Compound, Symmetry, Functional, Result
AgZnGaSe3, "Cc, No. 9", HSE06 hybrid DFT, theoretical VBM–CBM gap 1.45 eV
KNi2Ge2, "I4/mmm, No. 139", r2SCAN meta-GGA, ΔHf -0.17 eV/atom